Calculated properties

KGe2H3O5 (space group P1)
functional: HSE
cell volume per atom: 15.0 A^3/atom

MgFr2H4 (space group I4/mmm)
functional: r²SCAN
cell volume per atom: 20.6 A^3/atom

ZnAlSbS (space group R3m)
functional: mBEEF
cell volume per atom: 24.9 A^3/atom

InNaRb2F6 (space group I4/m)
functional: BLYP+D3(BJ)
remark: doubtful
cell volume per atom: 16.8 A^3/atom

AlGa3P4 (space group I-42m)
functional: r²SCAN+D4
cell volume per atom: 20.1 A^3/atom

ZrTiS3Se (space group Cm)
functional: optPBE-vdW
cell volume per atom: 22.6 A^3/atom

Be2BaP2 (space group P-3m1)
functional: GGA-PBEsol
cell volume per atom: 18.3 A^3/atom

CrZrGe (space group I4/mmm)
functional: r²SCAN
remark: doubtful: the cells may be in different spin or electronic states, so their differences needn't come from the stated change
cell volume per atom: 16.3 A^3/atom